First-principles data

compound  space group  method  remark  result
Y$_4$O  Pm$\bar{3}$m  r²SCAN  -  density of states within about 0.4 eV of the Fermi energy 1.164 states/eV per atom; highest Γ-point phonon frequency of the simulation cell 247.7 cm⁻¹
GaAlO$_2$Cl$_2$  Pmm2  SevenNet-l3i5+D3(BJ) (machine-learned potential)  -  G$_{Hill}$ 28.88 GPa; modulus of elasticity (Hill average) 70.71 GPa; Poisson's ratio ν$_H$ in the Hill approximation 0.224
ordered In$_{0.4}$Ga$_{0.6}$P  I$\bar{4}$m2  PBEsol+D3  -  volume per atom 22.2 Å3/atom
AlIn$_2$  I4/mcm  PBEsol  without LO-TO splitting  highest Γ-point phonon frequency 353 cm⁻¹